Simulation summary

tantalum nitride (TaN) (P-6m2, #187), unsupported (10-10) film with a thickness of 0.51 nm, made, Ta-terminated upper face, dissimilar lower face, 4 atomic layers, I ∥ [0001] at 300 K by RPBE on rescaled r2SCAN geometries (remark: not checked against measurements; a lower magnetic state may have been missed) -> ballistic conductance per unit width 4.46 G₀/nm, ballistic conductance per unit area 0.673 ×10¹⁵ S/m², bulk-normalized ballistic conductance per area 24.1, electrical conductivity normalized to the bulk value for the same constant relaxation time 30.4
CoAl (Pm-3m), free-standing 1.2 nm thick (110) film, 6 atomic layers, with 8.9 F atoms/nm² adsorbed in an ordered layer on the top face, 300 K, current along [1-10] by PBEsol (remark: not checked against measurements) -> ballistic conductance per unit width 5.36 G₀/nm, ballistic conductance per unit area 0.347 ×10¹⁵ S/m², bulk-normalized ballistic conductance per area 0.795, electrical conductivity normalized to the bulk value for the same constant relaxation time 0.468, ballistic conductance relative to the clean film along the same crystal direction 0.820
ruthenium (Ru) (P63/mmc, #194), unsupported (10-10) film with a thickness of 1.17 nm, made, 10 atomic planes, Ru termination top and bottom with bulk-truncated d12 = 0.78 Å, ordered O adsorption on the top side, coverage 8.7 atoms/nm², 300 K, I ∥ [1-210] by RPBE on rescaled r2SCAN geometries (remark: not checked against measurements; functionals differ widely on its moments) -> ballistic conductance per unit width 18.0 G₀/nm, ballistic conductance per unit area 1.18 ×10¹⁵ S/m², bulk-normalized ballistic conductance per area 0.819, electrical conductivity normalized to the bulk value for the same constant relaxation time 0.593, percentage of ballistic conductance carried by majority-spin electrons 50 %, ballistic conductance relative to the clean film along the same crystal direction 0.879
iridium (Ir) (Fm-3m, #225), unsupported (110) film with a thickness of 0.95 nm, made, 7-monolayer film, J ∥ [001], 300 K by PBEsol + non-self-consistent spin-orbit coupling on rescaled r2SCAN geometries (remark: not checked against measurements) -> Sharvin conductance per unit width with EF shifted by -0.2 eV 13.1 G₀/nm, Sharvin conductance per unit width with EF shifted by -0.1 eV 13.7 G₀/nm, Sharvin conductance per unit width with EF shifted by +0.1 eV 12.5 G₀/nm, Sharvin conductance per unit width with EF shifted by +0.2 eV 11.4 G₀/nm
Au (Fm-3m), free-standing 0.41 nm thick (100) film, 2 atomic layers, 300 K, current along [011] by PBEsol + non-self-consistent spin-orbit coupling on rescaled r2SCAN geometries (remark: not checked against measurements) -> ballistic conductance per unit width 5.37 G₀/nm, ballistic conductance per unit area 1.02 ×10¹⁵ S/m², bulk-normalized ballistic conductance per area 1.11, electrical conductivity normalized to the bulk value for the same constant relaxation time 1.15
copper dialuminide (CuAl2) (I4/mcm, #140), unsupported (101) film with a thickness of 0.37 nm, made, 6-atomic-layer slab, both surfaces Al-terminated, unrelaxed spacing of 0.34 Å to the subsurface Cu layer, T = 300 K, transport along [1-1-1] by RPBE on rescaled r2SCAN geometries (remark: not checked against measurements) -> Sharvin conductance per unit width with EF shifted by -0.2 eV 4.99 G₀/nm, Sharvin conductance per unit width with EF shifted by -0.1 eV 4.36 G₀/nm, Sharvin conductance per unit width with EF shifted by +0.1 eV 3.91 G₀/nm, Sharvin conductance per unit width with EF shifted by +0.2 eV 3.46 G₀/nm
rhodium aluminide (RhAl) (Pm-3m, #221), unsupported (110) film with a thickness of 0.42 nm, made, 2-monolayer film, J ∥ [001], 300 K by PBEsol + non-self-consistent spin-orbit coupling on rescaled r2SCAN geometries (remark: not checked against measurements) -> Sharvin conductance per unit width with EF shifted by -0.2 eV 5.51 G₀/nm, Sharvin conductance per unit width with EF shifted by -0.1 eV 5.15 G₀/nm, Sharvin conductance per unit width with EF shifted by +0.1 eV 4.71 G₀/nm, Sharvin conductance per unit width with EF shifted by +0.2 eV 4.82 G₀/nm
cobalt (Co) (P63/mmc, #194), unsupported (0001) film with a thickness of 0.4 nm, made, 2-monolayer film, J ∥ [1-100], 300 K by r2SCAN on rescaled PBEsol geometries (remark: not checked against measurements) -> ballistic conductance per unit width 5.48 G₀/nm, ballistic conductance per unit area 1.06 ×10¹⁵ S/m², bulk-normalized ballistic conductance per area 1.03, electrical conductivity normalized to the bulk value for the same constant relaxation time 1.16, percentage of ballistic conductance carried by majority-spin electrons 53 %
nickel disilicide (NiSi2) (Fm-3m, #225), unsupported (110) film with a thickness of 3.05 nm, made, 16-monolayer film, J ∥ [001], 300 K by r2SCAN (remark: not checked against measurements) -> Sharvin conductance per unit width with EF shifted by -0.2 eV 16.6 G₀/nm, Sharvin conductance per unit width with EF shifted by -0.1 eV 18.0 G₀/nm, Sharvin conductance per unit width with EF shifted by +0.1 eV 20.0 G₀/nm, Sharvin conductance per unit width with EF shifted by +0.2 eV 21.6 G₀/nm
molybdenum (Mo) (Im-3m, #229), unsupported (100) film with a thickness of 0.16 nm, made, 1 atom thick, at 300 K, current in the [001] direction by RPBE on rescaled r2SCAN geometries (remark: not checked against measurements; the relaxation wasn't fully converged) -> ballistic conductance per unit width 3.28 G₀/nm, ballistic conductance per unit area 1.60 ×10¹⁵ S/m², bulk-normalized ballistic conductance per area 1.28, electrical conductivity normalized to the bulk value for the same constant relaxation time 0.777, percentage of ballistic conductance carried by majority-spin electrons 70 %
titanium aluminide (TiAl) (P4/mmm, #123), unsupported (111) film with a thickness of 0.23 nm, made, 1 atomic layer thick, transport along [1-10] at 300 K, indices refer to the four-atom unit cell by PBEsol on rescaled r2SCAN geometries (remark: not checked against measurements) -> ballistic conductance per unit width 4.27 G₀/nm, ballistic conductance per unit area 1.44 ×10¹⁵ S/m², bulk-normalized ballistic conductance per area 1.62, electrical conductivity normalized to the bulk value for the same constant relaxation time 1.80, percentage of ballistic conductance carried by majority-spin electrons 60 %
cobalt disilicide (CoSi2) (Fm-3m, #225), unsupported (100) film with a thickness of 1.24 nm, made, thickness 9 atomic layers, two Si-terminated surfaces, T = 300 K, I ∥ [011] by r2SCAN (remark: not checked against measurements) -> ballistic conductance per unit width 13.3 G₀/nm, ballistic conductance per unit area 0.833 ×10¹⁵ S/m², bulk-normalized ballistic conductance per area 1.04, electrical conductivity normalized to the bulk value for the same constant relaxation time 0.962